First-principles data

| formula | symmetry | system | method | remark | result |
|---|---|---|---|---|---|
| Y<sub>5</sub>Ir<sub>4</sub>In | P4/mmm | (1 1 0) slab, 9.4 Å thick | r2SCAN | doubtful | DOS within ~0.2 eV of E<sub>F</sub> 0.575 states/eV per atom |
| IrSnS<sub>4</sub> | C2/m | isolated sheet, 2 monolayers | rVV10 | - | DOS within ~0.2 eV of E<sub>F</sub> 0.648 states/eV per atom |
| WMo | Amm2 | (010) surface, 8.9 Å film | r2SCAN+SOC | doubtful | DOS within ~0.2 eV of E<sub>F</sub> 0.803 states/eV per atom |
| TaCrAlC | - | (10-10)-cut slab, about 8 Å thick, orientation given in the ordered crystal's axes, with titanium in place of the outermost aluminum | PBEsol | doubtful | DOS within ~0.2 eV of E<sub>F</sub> 0.796 states/eV per atom; spin polarization ratio near the Fermi energy -0.74 %; maximum local spin moment 2.078 Bohr magnetons |
| ScRuNiSi<sub>2</sub> | I-4m2 | - | optPBE-vdW | - | DOS within ~0.2 eV of E<sub>F</sub> 0.489 states/eV per atom |
| WPd<sub>2</sub>Ag | P4/mmm | (1 1 0) slab, 3.9 Å thick | HSE06 | - | DOS within ~0.2 eV of E<sub>F</sub> 0.445 states/eV per atom |
| Sc6Zr2Ag | P-62m | (10-10) surface, 7.3 Å film | HSE06 | - | DOS within ~0.2 eV of E<sub>F</sub> 1.065 states/eV per atom |
| V<sub>8</sub>Sn | I4/mmm | (1 0 1) slab, 8.6 Å thick | r2SCAN+SOC | - | DOS within ~0.2 eV of E<sub>F</sub> 1.058 states/eV per atom |
| V3W3Ge2 | R32 | - | vdW-DF3-opt2 | - | DOS within ~0.2 eV of E<sub>F</sub> 0.410 states/eV per atom |
| LaNi<sub>3</sub>Zn<sub>2</sub> | Cmcm | (1 1 0) slab, 6.1 Å thick | r2SCAN | - | DOS within ~0.2 eV of E<sub>F</sub> 0.661 states/eV per atom |
| Ag<sub>2</sub>CrO<sub>2</sub> | P-3m1 | (10-10) slab, 5.0 Å thick | PBEsol+U | - | DOS within ~0.2 eV of E<sub>F</sub> 0.303 states/eV per atom; spin polarization ratio near the Fermi energy 66.42 %; maximum local spin moment 2.838 Bohr magnetons |
| VWMoRu | F-43m | (1 1 0) slab, 10.8 Å thick | MS1 | - | DOS within ~0.2 eV of E<sub>F</sub> 0.817 states/eV per atom |